Computed values

[HSE06+D3(BJ)] hydrogen interstitial (H_i) in the vicinity of the monolayer WS2/a-HfO2 interface, 0.4 Å from interface 1 on the monolayer WS2 side, q = +1: bonded to 1 O, q = -1: bonded to 1 Hf (remark: one site in one model; its depth differs with its charge; this method missed its lab check): defect effective U parameter centered on charge state 0 = -3.44 eV
[HSE] N_O defect near the Al2O3-on-Al0.25Ga0.75N(0001) interface, 1.0 Å into amorphous Al2O3 from interface 1, Ga face (0001) of Al0.25Ga0.75N against Al2O3, site bonded to 2 Al + 1 Ga (remark: one site in one model; a nearby site is lower; a lower state of another sort isn't counted; includes a wider rearrangement of the stack; not converged with the cell's size; this method missed its lab check): defect effective U parameter centered on charge state +3 = 0.21 eV, defect effective U parameter centered on charge state +2 = 0.84 eV
[TASK] interstitial C near SiO2 on the (0001)/(000-1) faces of 4H-SiC, model 3, SiO2/4H-SiC interface #2 (C-face, (000-1)), 5.0 Å on the amorphous SiO2 side, neighbours 1 O + 1 Si for q = +2 and 1 O + 2 Si for q = -2 (remark: one site in one model; includes a wider rearrangement of the stack; not converged with the cell's size; the same calculation in HSE06 missed its lab check): defect effective U parameter centered on charge state +1 = -0.10 eV
[r²SCAN] an O vacancy near the interface of amorphous La2O3 on amorphous HfO2, 1.2 Å into the amorphous La2O3 from interface 1, at a site bonded to 1 Hf + 3 La (remark: one site in one model; includes a wider rearrangement of the stack; not converged with the cell's size; a lower structure may be missing; the same calculation in HSE06 missed its lab check): defect effective U parameter centered on charge state +1 = 0.33 eV